Calculated properties

Compound, Case, Method, Remark, Fraction of the mode's kinetic energy localized on the defect's Be atom, Kinetic energy distribution (KED) fraction for the most strongly contributing of 3 N atoms located 1.71 Å from the defect Be, Fractional contribution to the mode's kinetic energy from the 2nd largest contributor of 3 nitrogen atoms 1.71 Å from the defect's beryllium, Fractional contribution to the mode's kinetic energy from the 3rd largest contributor of 3 nitrogen atoms 1.71 Å from the defect's beryllium
GaN, "defect pair of a nitrogen-site vacancy and beryllium replacing gallium, charge 0, C3v symmetry, local vibrational mode: the highest of 3, 2-fold degenerate", r2SCAN, may lie within the host's longitudinal optical band, 0.51, 0.11, 0.10, 0.10